{"formula": "V-Ru compound V5Ru", "sg": "Cmmm", "xc": "optB86b-vdW", "electronic density of states near the Fermi level (within about 0.4 eV) [states/eV per atom]": 1.043}
{"formula": "Ca6Mg2CN", "sg": "P4/mmm", "case": "2 + 2 superlattice", "xc": "GGA-PBEsol", "electronic density of states near the Fermi level (within about 0.4 eV) [states/eV per atom]": 0.842}